## GeSi3O8 (Cmmm, no. 65)
PET-MAD-S 1.6 (machine-learned potential) results
mean atomic volume: 8.2 Å^3/atom

## CuRuTi (I4mm, no. 107)
GGA-PBEsol results
enthalpy of formation: -0.24 eV atom⁻¹

## IrLa2O5 (I4/m, no. 87), (100) in-plane biaxial strain of +1.6%, no out-of-plane cell relaxation
r²SCAN results
density of states N(E) averaged over approximately E_F ± 0.4 eV: 0.625 states/eV per atom
E(ε) − E(0): 6.783 meV atom⁻¹
average in-plane normal stress (+ tensile, − compressive): 4.652 GPa

## SnMg3SeTe3 (R3m, no. 160)
GGA-PBEsol results
enthalpy of formation: -0.75 eV atom⁻¹

## BiAlSe (P21/m, no. 11)
TM results
remark: doubtful: it includes the strain energy of another functional's geometry
enthalpy of formation: -0.39 eV atom⁻¹

## Ni4SrBa3O8 (Imm2, no. 44)
PET-OMat-S (machine-learned potential) results
mean atomic volume: 15.9 Å^3/atom

## MnTaSe5 (P21/m, no. 11)
LDA results
remark: not the ground state
density of states N(E) averaged over approximately E_F ± 0.4 eV: 0.403 states/eV per atom
spin polarisation of the electronic states near the Fermi level: 26.09 %
maximum local spin moment: 3.438 μB

## SnSeTe (C2/m, no. 12), biaxially strained by -1% in the (100) plane
OFR2 results
remark: doubtful: the average over energy may be far from the value at the Fermi level itself, and can even change the other way
density of states N(E) averaged over approximately E_F ± 0.2 eV: 0.400 states/eV per atom

## Zn2BeSe2Te (P3m1, no. 156), biaxially strained by +0.75% in the (10-10) plane
HSE results
mean atomic volume: 23.1 Å^3/atom

## Ca2LaPt2PdGa3 (Amm2)
PET-OMat-S (machine-learned potential) results
enthalpy of formation: -0.86 eV atom⁻¹

## GaRe2C (P63/mmc, no. 194)
rev-vdW-DF2 results
density of states N(E) averaged over approximately E_F ± 0.2 eV: 0.819 states/eV per atom

## Mg3Be4STe6 (R3m)
GGA-PBEsol results
calculated band gap: 1.52 eV

## Co2BaGe (P63/mmc, no. 194), P = 6 GPa
PBEsol+DMFT results
largest persistent d-electron local moment in the paramagnet: 0.413 μB
max. instantaneous d moment: 1.395 μB
quasiparticle mass renormalisation: 1.660

## NaK2SbO4 (I-4, no. 82)
GGA-PBEsol results
enthalpy of formation: -1.62 eV atom⁻¹

## AlNaSe2 (I4/mcm, no. 140)
DD-r2SCANH results
calculated band gap: 3.99 eV

## Mn2TiSe6 (P-3m1, no. 164)
HSE results
density of states N(E) averaged over approximately E_F ± 0.2 eV: 0.213 states/eV per atom
spin polarisation of the electronic states near the Fermi level: 83.65 %
maximum local spin moment: 3.684 μB